Computed values

| Formula | Symmetry | Case | Method | Remark | Result |
|---|---|---|---|---|---|
| arsenic monosulfide | P2_12_12_1 | selenium dopant on a sulfur site (site 1 of 2), 1 of 16 replaced | r2SCAN+D3(BJ) | - | lattice constant a 5.507 Å; lattice constant b 8.391 Å; lattice constant c 9.662 Å; mean distance from the doped site to its 2 nearest neighbours 2.413 Å; change in volume per atom 0.635 % |
| Ta3Si5C8 | Pm | aluminum dopant on a silicon site (site 4 of 5), 1 of 10 replaced | optB88-vdW | doubtful: it includes the strain energy of another functional's geometry | substitution energy -1.04 eV |
| K2CdSiTe4 | - | (100) film, about 13 Å thick (on the ordered crystal's own axes), with S for the outermost Te | TASK | - | electron affinity 2.61 eV |
| (110)-oriented potassium peroxide surface | Cmce | 4.8 Å thick layer | PBEsol | - | electron affinity 0.88 eV |
| (001)-oriented LiGdO2 surface | Pnma | 7.9 Å thick layer | r2SCAN | - | largest spin moment on one atom 6.757 μB |
| TiAlNb2C4 | P-1 | neutral Al-on-Nb antisite, 32-atom cell | r2SCAN+D3(BJ)-ATM | - | density of states within about 0.4 eV of the Fermi level 0.183 states/eV per atom |
| Y5Pd4Ga | P4/mmm | - | PET-OMat-S (machine-learned potential) | - | energy of formation -0.83 eV per atom |
| (001)-oriented Zr8CN2 surface | C2/m | 9.7 Å thick layer | r2SCAN | - | computed band gap 0.00 eV |